Task: estimate the GGA-PBE result for LaPdBiSb (lanthanum palladium bismuth antimonide) (space group P4/nmm).
Answer: formation energy -0.84 eV per atom

Q: What does GGA-PBE give for SnSi2 (tin silicide) (space group I4/mmm) (remark: doubtful: it includes the strain energy of another functional's geometry)?
A: The formation energy is 0.39 eV per atom.

Task: estimate the DFT-LDA result for MgZnO2 (magnesium zinc oxide) (space group Cm).
Answer: formation energy -2.19 eV per atom

Q: What does GGA-PBEsol give for C7Si5 (space group C2)?
A: The formation energy is 0.30 eV per atom.

Q: What does PET-MAD-S 1.6 (machine-learned potential) give for TiVCN (space group R3m)?
A: The formation energy is -1.24 eV per atom.

Q: What does DFT-LDA give for ZnSn3O4 (zinc tin oxide) (space group P4mm) (remark: doubtful: it includes the strain energy of another functional's geometry)?
A: The formation energy is -1.45 eV per atom.

Q: What does GGA-PBEsol give for Hf4ZrN5 (hafnium zirconium nitride) (space group R-3m)?
A: The formation energy is -1.98 eV per atom.

Q: What does r2SCAN meta-GGA give for Mg4As2S (space group P3m1) (P3m1 order with 25% unlike pairs) (remark: doubtful: it includes the strain energy of another functional's geometry)?
A: The formation energy is -0.71 eV per atom.

Q: What does PET-OMat-S (machine-learned potential) give for Sn2GeS3 (space group P-3m1)?
A: The formation energy is -0.34 eV per atom.

Task: estimate the r2SCAN meta-GGA result for Ga2B2AsSb3 (space group Pm).
Answer: formation energy 0.26 eV per atom

Q: What does GGA-PBE give for cadmium germanium nitride (space group P3m1)?
A: The formation energy is 0.36 eV per atom.

Task: estimate the GGA-PBEsol result for Ca2BiNbO6 (calcium bismuth niobium oxide) (space group Amm2).
Answer: formation energy -2.43 eV per atom